ZnHg3CdS5 (R3m, rhombohedral), under 2 GPa pressure | DFT (PBEsol) | minimum optical phonon frequency ω_min at the Γ point (imaginary modes negative): 18.09 cm⁻¹